Calculated properties

crystal; space group; method; result
Sc2Co3Ru; P6_3/mmc, No. 194; r2SCAN meta-GGA; "average Bader charge of Sc 1.51 e; average Bader charge of Co -0.58 e; average Bader charge of Ru -1.27 e"
La4YS4; I4/m, No. 87; r²SCAN+rVV10; "average Bader charge of La 1.40 e; average Bader charge of Y 0.92 e; average Bader charge of S -1.63 e"
ordered Bi2Te1.5Se1.5; Cm, No. 8; r²SCAN+rVV10; "average Bader charge of Bi 0.94 e; average Bader charge of Te -0.43 e; average Bader charge of Se -0.82 e"
Fr2AgF8; I4/mmm, No. 139; r2SCAN meta-GGA; "average Bader charge of Fr 0.96 e; average Bader charge of Ag 1.77 e; average Bader charge of F -0.46 e"
Y4Co4Ga; C2/m, No. 12; r2SCAN meta-GGA; "average Bader charge of Y 1.47 e; average Bader charge of Co -1.29 e; average Bader charge of Ga -0.74 e"
LaCuZnP2; P3m1, No. 156; r2SCAN meta-GGA; "average Bader charge of La 1.64 e; average Bader charge of Cu 0.24 e; average Bader charge of Zn 0.63 e; average Bader charge of P -1.25 e"
BeAlH5; P21; r2SCAN meta-GGA; "average Bader charge of Be 1.66 e; average Bader charge of Al 2.39 e; average Bader charge of H -0.81 e"
KCe(SO4)2·H2O; P2_1/c, No. 14; r²SCAN+U; "average Bader charge of K 0.91 e; average Bader charge of Ce 2.34 e; average Bader charge of H 0.63 e; average Bader charge of S 4.08 e; average Bader charge of O -1.41 e"
Ti2VNi12Al; P-6m2, No. 187; r2SCAN meta-GGA; "average Bader charge of Ti 1.46 e; average Bader charge of V 1.18 e; average Bader charge of Ni -0.51 e; average Bader charge of Al 2.01 e"
ScNiAl5; P4/mmm, No. 123; r2SCAN meta-GGA; "average Bader charge of Sc 1.29 e; average Bader charge of Ni -3.66 e; average Bader charge of Al 0.48 e"
Ra3PoSe2; P-3m1, No. 164; r²SCAN+rVV10; "average Bader charge of Ra 1.45 e; average Bader charge of Po -1.39 e; average Bader charge of Se -1.48 e"
Y2CoGeO6; P2_1/c, No. 14; r²SCAN+U; "average Bader charge of Y 2.25 e; average Bader charge of Co 1.38 e; average Bader charge of Ge 2.50 e; average Bader charge of O -1.40 e"
Nb2MnCo9; P4/mmm; r2SCAN meta-GGA; "average Bader charge of Nb 1.18 e; average Bader charge of Mn 0.50 e; average Bader charge of Co -0.32 e"
MnGa2Cl8; Pc, No. 7; r²SCAN+U+rVV10; "average Bader charge of Mn 1.46 e; average Bader charge of Ga 1.65 e; average Bader charge of Cl -0.59 e"
La2Pd8P; Amm2; r2SCAN meta-GGA; "average Bader charge of La 1.68 e; average Bader charge of Pd -0.40 e; average Bader charge of P -0.18 e"
CsCo2S2; I4/mmm, No. 139; r2SCAN meta-GGA; "average Bader charge of Cs 0.78 e; average Bader charge of Co 0.69 e; average Bader charge of S -1.08 e"
YZr5In6; Immm; r2SCAN meta-GGA; "average Bader charge of Y 1.33 e; average Bader charge of Zr 0.85 e; average Bader charge of In -0.93 e"
Ta2NbMoB4; Amm2, No. 38; r2SCAN meta-GGA; "average Bader charge of Ta 1.25 e; average Bader charge of Nb 1.09 e; average Bader charge of Mo 0.53 e; average Bader charge of B -1.03 e"
NbFe2; Fd-3m, No. 227; r2SCAN meta-GGA; "average Bader charge of Nb 0.82 e; average Bader charge of Fe -0.41 e"
PdP3O9; Cc, No. 9; r2SCAN meta-GGA; "average Bader charge of Pd 1.54 e; average Bader charge of P 3.89 e; average Bader charge of O -1.47 e"
KCmTe4; P4/nbm, No. 125; r²SCAN+rVV10; "average Bader charge of K 0.80 e; mean net Bader charge per curium atom 1.60 e; average Bader charge of Te -0.60 e"
Y2VO5; P2_12_12_1, No. 19; r²SCAN+U; "average Bader charge of Y 2.25 e; average Bader charge of V 2.20 e; average Bader charge of O -1.34 e"
NaTl2PaS4; P2/m, No. 10; r²SCAN+rVV10; "average Bader charge of Na 0.86 e; average Bader charge of Tl 0.61 e; average Bader charge of Pa 2.31 e; average Bader charge of S -1.10 e"
Ag2Ga3Al3; C2/m; r2SCAN meta-GGA; "average Bader charge of Ag -0.62 e; average Bader charge of Ga -0.28 e; average Bader charge of Al 0.70 e"
SrInGa2; Pnma; r2SCAN meta-GGA; "average Bader charge of Sr 1.38 e; average Bader charge of In -0.16 e; average Bader charge of Ga -0.61 e"
Ra2NpS6; P4_2/nmc, No. 137; r²SCAN+rVV10; "average Bader charge of Ra 1.54 e; average Bader charge of Np 2.02 e; average Bader charge of S -0.85 e"
Mg6Ga12Sn; R-3, No. 148; r2SCAN meta-GGA; "average Bader charge of Mg 1.52 e; average Bader charge of Ga -0.72 e; average Bader charge of Sn -0.45 e"
CaAu6Al4; P-6m2, No. 187; r2SCAN meta-GGA; "average Bader charge of Ca 1.46 e; average Bader charge of Au -1.41 e; average Bader charge of Al 1.75 e"
LaMg2PtIn; I4mm, No. 107; r2SCAN meta-GGA; "average Bader charge of La 1.53 e; average Bader charge of Mg 1.42 e; average Bader charge of Pt -2.75 e; average Bader charge of In -1.62 e"
Tl2AgGeBr5; Cmc2_1, No. 36; r²SCAN+rVV10; "average Bader charge of Tl 0.69 e; average Bader charge of Ag 0.46 e; average Bader charge of Ge 1.00 e; average Bader charge of Br -0.57 e"
Sr2Mg3AlSn4; P-4m2, No. 115; r2SCAN meta-GGA; "average Bader charge of Sr 1.40 e; average Bader charge of Mg 1.46 e; average Bader charge of Al 0.63 e; average Bader charge of Sn -1.95 e"
MnFe5; Amm2, No. 38; r2SCAN meta-GGA; "average Bader charge of Mn 0.20 e; average Bader charge of Fe -0.04 e"